| Crystal | Space group | Method | Result |
|---|---|---|---|
| Cs$_{3}$RbAu$_{2}$P$_{2}$ (cesium rubidium gold phosphide) | No. 6 | r2SCAN + SOC | hole-band spin splitting 0.00 meV; spin-splitting parameter α of the valence band 0.07 eV Å; conduction-band spin splitting Δ$_{c}$ 0.00 meV; spin-splitting parameter α of the conduction band 0.13 eV Å |
| RbCdP (rubidium cadmium phosphide) | No. 187 | r2SCAN + SOC | hole-band spin splitting 0.00 meV; conduction-band spin splitting Δ$_{c}$ 0.00 meV |
| C16H12N4S2 | P-1 | r2SCAN + SOC | hole-band spin splitting 0.00 meV; spin-splitting parameter α of the valence band 0.00 eV Å; conduction-band spin splitting Δ$_{c}$ 0.00 meV; spin-splitting parameter α of the conduction band 0.00 eV Å |
| Cd2SbAt | I-42d | r2SCAN + SOC | hole-band spin splitting 1 meV; spin-splitting parameter α of the valence band 0.23 eV Å; conduction-band spin splitting Δ$_{c}$ 1 meV; spin-splitting parameter α of the conduction band 0.22 eV Å |